{"formula": "B2 IrAl", "sg": "Pm-3m", "xc": "PBE", "mean atomic volume [A^3/atom]": 13.7}
{"formula": "Ba2TiSnO6", "sg": "Fm-3m", "case": "on the lattice of Ba2ZrSnO6", "xc": "PBEsol", "remark": "without LO-TO splitting", "highest phonon wavenumber at q = 0 (without LO–TO splitting) [cm-1]": 656}
{"formula": "Hf3Al3C5", "sg": "P63/mmc", "case": "+1% biaxial strain in the (0001) plane", "xc": "PBEsol", "mean atomic volume [A^3/atom]": 11.9}
{"formula": "PbZnO2", "sg": "P4/nmm", "case": "+2% biaxial strain in the (001) plane", "xc": "PBEsol", "mean atomic volume [A^3/atom]": 18.0}